Computed values

When sigma-5 (210)[001] symmetric tilt grain boundary in fcc Cu with Se impurity (areal solute density 1/0.86 nm⁻²) is calculated with DFT-PBEsol (remark: the same calculation in r2SCAN missed its lab check), the E_seg at the most favorable segregation site, relative to a substitutional site in bulk Cu (negative if bound) is -0.85 eV.
When polar o-phase ZrO₂ with Ce on 6.25% of cation sites, the dopants occupying neighbouring cation planes one after another, perpendicular to the Pca2_1 c axis (Pbcm-mediated uniform switching, O displaced through the metal planes, Zr₃₀Ce₂O₆₄ supercell, no external stress) is calculated with HSE06 on r2SCAN+rVV10 geometries (remark: not checked against measurements), the ferroelectric switching energy barrier is 161.0 meV per formula unit.
We ran HISS on a phosphorus-on-oxygen substitution (PO) in InGaZnO₄ in P2/m (ordered cation arrangement, at the O site with 3 In and 1 Zn nearest neighbours, mean distance 2.12 Å, net magnetization 0 μB in charge state +7 and 1 μB in charge state +6, metastable structure in charge state +6) (remark: it has rearranged away from the named sites; one charge is never the lowest (negative U); an unsure charge correction; from an extrapolated curve; such barriers missed their lab check, and real ones can be far lower) and found that its classical e⁻ capture barrier (CCD curve crossing, q_initial = +7) is 0.07 eV, its Marcus barrier for electron capture in charge state +7 is 0.03 eV and its non-radiative hole-capture barrier by Marcus theory, starting from charge state +6 is 0.22 eV.
When H₃PO₄ attack on a Ti(OH)₂F-OTi(OH)₃ cluster representing TiO₂ with Ti–O bond rupture in aqueous medium (plus 3 explicit H2O, etchant conc. 1 M, route beginning with attachment of the incoming group to the metal) is calculated with ωB97M-V/SMD//B3LYP-D4 (remark: this method missed its lab check; includes the metal's uptake of water; the metal may hold too few waters; forms with a further bridge, which can be much lower, were left out), the Eel(reactant complex) − Eel(separated reactants) is -72.0 kJ/mol, the electronic energy of the Ti–O bond-forming first transition state with respect to the separated reactants is -63.2 kJ/mol, the electronic energy of the first intermediate (bond intact, new non-water ligand on the metal) relative to the separated reactants is -104.1 kJ/mol, the electronic energy of the second transition state (hydrogen transfer) with respect to the isolated reactants is -69.4 kJ/mol, the ΔE_elec (separated reactants → Int2, bond intact, new metal-bound group other than H2O) is -92.9 kJ/mol and the relative electronic energy of the product complex (separated reactants set to zero) is -56.8 kJ/mol.
We ran PBEsol + Landauer transport on the Σ5 (001) twist grain boundary in L12 Al3Sc (remark: the same calculation in r2SCAN missed its lab check on pure metals' clean boundaries) and found that its resistance-area product is 1.74 fΩ m², its ⟨R⟩, average electron reflection probability is 50.4 % and its Landauer conductance per unit area is 0.2886 ×10¹⁵ S/m².
When the gas-phase ion-pair formation e⁻ + HfHF2 → HfF2⁺ + H⁻ + e⁻ is calculated with PBE0-D3(BJ)//ωB97X-D3(BJ) (remark: not checked against measurements), the 0 K thermochemical threshold energy is 9.98 eV.
When beryllium on the molybdenum sublattice at the γus configuration for (112) slip by 1/2[111̄] in Mo in Im3̄m is calculated with RPBE on r2SCAN geometries (remark: not checked against measurements), the E_seg at the site nearest the fault plane, negative for binding is -0.682 eV.
When free-standing α-Al₂O₃ in the corundum structure (R3̄c, (101̄0) slab, thickness = 12 cation layers) (indexed in a 4.8 × 4.8 × 13.0 Å basis, double-sided H₂O adsorption, 2 per side per 62 Å² cell) is calculated with PBEsol on r2SCAN+rVV10 geometries (remark: not checked against measurements; sensitive to the arrangement of H), the vacuum-level difference ΔE_vac between the two sides (absolute value) is 0.00 eV.
When the elementary step NH₂* + * → NH* + H* on Ir(211) is calculated with r2SCAN+rVV10//rev-vdW-DF2 (remark: the same calculation in rev-vdW-DF2 missed its lab check), the Ea from the adsorbed reactant is 1.41 eV.
When an In atom (neighbours O at 2.09, 2.12, 2.20, 2.28 and 2.40 Å; nearest metal Zn at 3.21 Å; 2.24 Å from the defect) at an O vacancy (charge +1; the missing O was bonded to 2 In and 1 Ga; nearest metals Ga at 1.8 Å, In at 2.2 Å, In at 2.2 Å, Ga at 3.3 Å and Ga at 3.5 Å) in amorphous phase of In-Ga-Zn-O with 1:1:2 cation stoichiometry is calculated with HSE06 on r2SCAN geometries (remark: not checked against measurements; a learned potential made the glass; it may ionize in a larger cell; this method's Ga and In couplings were 30 to 70% too small in two measured radicals; the isotropic part lacks core polarization; this form is never the stable one in HSE06), the ¹¹⁵In hyperfine tensor average (Axx + Ayy + Azz)/3 is 990 MHz, the weakest principal hyperfine coupling to the indium-115 nucleus is 957 MHz, the intermediate-magnitude principal value of the ¹¹⁵In hyperfine tensor is 961 MHz and the largest-magnitude principal value of the ¹¹⁵In hyperfine tensor is 1053 MHz.
When the transition state of the gas-phase protolysis SiHCl3 + H2O2 → SiCl3OOH + H2 (singlet path) is calculated with ωB97X-D3(BJ), the Si-H distance (breaking bond) is 1.69 Å, the Mayer bond order of the breaking Si–H bond is 0.55, the H-O distance (breaking bond) is 1.15 Å, the Mayer bond order of the breaking H–O bond is 0.49, the Si-O distance (forming bond) is 1.80 Å and the Mayer bond index for the forming Si-O bond is 0.86.
We ran LAK on r2SCAN geometries on an In atom (bonded to 5 O; to 6 O without the defect; 2.51 Å from the defect) at an O vacancy (charge +2; the missing O was bonded to 2 In and 2 Ga; nearest metals In at 2.2 Å, Ga at 2.4 Å, In at 2.5 Å, Ga at 2.6 Å and Ga at 3.4 Å) in non-crystalline In-Ga oxide of metal composition In:Ga = 3:1 (remark: such values missed their lab check, which had only other elements; a learned potential made the glass; includes a lasting rearrangement of the glass) and found that its ¹¹⁵In C_Q is 297 MHz.
When InP (F-43m) with Mg on 3.7% of the In sites (7.3×10²⁰ cm⁻³) (periodic array of neutral dopants, at the undoped r2SCAN+rVV10 lattice, no spin-orbit coupling) is calculated with HSE06 on r2SCAN geometries (remark: this method missed its lab check), the calculated band gap change of the undoped host at the same hole concentration in a jellium background is -0.012 eV, the optical band gap widening (undoped host, same hole concentration, jellium background) is 0.377 eV, the optical mass m_opt with the acceptors replaced by host atoms and jellium at the same hole count is 0.496 m_0 and the bare plasma energy of the undoped host with the same number of holes in jellium is 1.42 eV.
When the aqueous cleavage of the Si-Si bond of SiH2(SiH3)-SiH3 (a cluster model of silicon) by F⁻ (1 further explicit water, etchant at 1 mol/L, associative path) is calculated with DLPNO-CCSD(T)/CBS//B3LYP-D4 plus ωB97M-V/SMD solvation (remark: this method missed its lab check; with so few waters the separated reactants lie too high, so the etchant seems too reactive), the relative Gibbs energy of TS4 (hydrogen transfer, 25 °C, separated reactants taken as zero) is 63.8 kJ/mol and the Gibbs energy ΔG of the post-reactive complex relative to the reactants at infinite separation (25 °C) is -51.8 kJ/mol.
We ran r2SCAN+rVV10 on HfCl₄ on O-precovered Ru(0001) (quarter monolayer, hcp hollows, 2×2 periodicity) (adsorbed as the whole molecule, 0.99 per square nanometre) (remark: not checked against measurements) and found that its adsorption energy, negative when adsorption is favourable is -2.81 eV.
We ran DFT (LDA) on tetragonal (P42/nmc) Hf0.5Zr0.5O2 with Te on 12.5% of the cation sites (stress-free, one quasi-random Hf14Zr14Te4O64 cell) (remark: not checked against measurements; the tetragonal cell is distorted, and is tetragonal only on average) and found that its calculated energy gap (counting any defect levels) is 3.08 eV.
We ran harmonic transition-state theory on r2SCAN+rVV10//rev-vdW-DF2 on the surface reaction chain-C6(ads) → CCCCC(ads) + C(ads) on the Al-terminated (110) surface of Al₃Ti (chain-C6: a chain of bare carbon atoms) (remark: the same calculation in rev-vdW-DF2 missed its lab check on barriers; the barrier may be too low, as DFT didn't follow the whole path) and found that its base-10 logarithm of the forward reaction rate constant in s⁻¹ at 200 °C is -2.0, its base-10 logarithm of the forward reaction rate constant in s⁻¹ at 300 °C is 0.6, its base-10 logarithm of the forward reaction rate constant in s⁻¹ at 400 °C is 2.4 and its log10 kb (s⁻¹ per site, unit coverages) at 300 °C is 5.1.
We ran r2SCAN-D4/SMD//B3LYP-D4 on HBr attack on a Hf(OH)₃-OHf(OH)₃ cluster representing HfO₂ with Hf–O bond rupture in aqueous medium (explicit solvation by 3 extra waters, 1 molar etchant in preassociated form, bond from metal to entering group formed first) (remark: this method missed its lab check; the metal has fewer neighbors than in many solids, so may react far more easily than its film; the metal may hold too few waters; ωB97M-V's barriers on metals are below measured ones; forms with a further bridge, which can be much lower, were left out) and found that its ΔG‡ at 25 °C (maximum rise in G from the reactants or any prior minimum) is 50.2 kJ/mol and its decadic logarithm of the Eyring–Polanyi rate per bond in s⁻¹ at 25 °C with the pre-formed etchant complex at 1 mol dm⁻³ is 4.0.
We ran DFT-r2SCAN on an O atom (bonded to 1 In and 2 Ga; 3.02 Å from the defect) at interstitial H (charge -1; as H on metal; nearest metals In at 1.7 Å, In at 2.0 Å, Ga at 3.2 Å, Ga at 3.5 Å and In at 3.5 Å) in non-crystalline In-Ga oxide of metal composition In:Ga = 1:1 (remark: not checked against measurements; a learned potential made the glass; usually not the lowest form at this charge; includes a lasting rearrangement of the glass; without the cell's charged background, about 0.2 eV higher per unit of positive charge; with the core hole its sign may differ) and found that its initial-state O 1s binding energy relative to the average for oxygen in the defect-free film is 0.05 eV and its initial-state O 1s core-level shift (CLS) from the same atom's binding energy in the pristine structure is -0.33 eV.
When interstitial hydrogen near the interfaces of a ZrO₂/SiO₂ bilayer dielectric on Si(001) (6.5 Å on the Si side of interface 1, the top Si(001) face under SiO₂, coordinated by 2 Si at charge +1 and by 1 Si at charge -1) is calculated with DFT-HSE06 (remark: one site in one model; a metastable level; its depth differs with its charge; this method missed its lab check), the defect level (+1/0) above EV of silicon is 0.91 eV, the Ec − E(+1/0), Si is 0.22 eV, the +1/0 trap level above the valence band edge of amorphous SiO₂ is 4.89 eV, the E_CBM(a-SiO₂) − ε(+1/0) is 2.58 eV, the +1/0 trap level above the valence band edge of amorphous ZrO₂ is 4.02 eV and the E_CBM(a-ZrO₂) − ε(+1/0) is 1.05 eV.
When the gas-phase reaction SiHMe3 + H2O → SiHMe2(OH) + CH4 is calculated with transition-state theory on CCSD(T)//PBE0-D3(BJ) (remark: not checked against measurements; the barrier from the reactants' complex may be much higher), the common logarithm of the pseudo-unimolecular rate constant in s⁻¹ at 200 °C with the co-reactant at 100 Pa is -19.3, the common logarithm of the pseudo-unimolecular rate constant in s⁻¹ at 300 °C with the co-reactant at 100 Pa is -15.4 and the common logarithm of the pseudo-unimolecular rate constant in s⁻¹ at 400 °C with the co-reactant at 100 Pa is -12.7.
When the band of the Si-H stretch of SiH bonded to two Cl and Si (one mode per cell) at the reacting site after the step SiH2Cl2(g) → SiHCl2* + H* (at two neighbouring top atoms (bare Si and bare Si)) on otherwise H-covered Si(111) (1.2 nm² cell) is calculated with rev-vdW-DF2 (remark: the product may have lower forms), the harmonic wavenumber is 2146 cm⁻¹.
We ran r2SCAN+rVV10 on the band of the symmetric Si-N stretch of N bonded to Hf and two Si (mixed with the skeletal bend at Si bonded to Cl, Hf and three N; one mode per cell) at the reacting site after the step HfCl4 → HfCl3* + Cl* on bare β-Si3N4(0001) (1.5 nm² cell) (remark: the product may have lower forms; less sure, as it couples to atoms that were held) and found that its contribution of the assigned motion to the band is 39 %.
When loss of one H atom from adsorbed SiH₂Br₂ to the surface, forming SiHBr₂* and H*, on Si-terminated NbSi₂(101̄2) is calculated with harmonic transition-state theory on RPBE//rev-vdW-DF2 (remark: it probably has a faster way to split), the log10 kb (s⁻¹ per site, unit coverages) at 300 °C is 9.5 and the log10 of the reaction probability per gas-surface collision at 300 °C is -3.3.